HSE06 hybrid DFT gives the N interstitial in ordered Hf<sub>0.5</sub>Zr<sub>0.5</sub>O<sub>2</sub> in Pc, No. 7 (polar orthorhombic phase, Hf and Zr in alternate (001) planes, charge +2, spin 1/2, about C1 symmetry, nucleus: Zr with 6 O at 2.06 to 2.25 Å and 1 N at 2.16 Å, 2.16 Å from the atom with the most spin) (remark: the isotropic part lacks core polarization) an anisotropic component (A∥ − A<sub>iso</sub>)/2 of the ⁹¹Zr hyperfine tensor of -0.54 MHz.

DD-PBE0 on HSE06 geometries predicts that Al substituting for Zr in monoclinic zirconium oxide in P2<sub>1</sub>/c, No. 14 (charge +1, spin 1, about C1 symmetry, nucleus: Zr with 7 O at 2.03 to 2.28 Å, 2.28 Å from the atom with the most spin) (remark: a lower, rearranged state exists; the isotropic part lacks core polarization) has an anisotropic component (A∥ − A<sub>iso</sub>)/2 of the ⁹¹Zr hyperfine tensor of 0.50 MHz.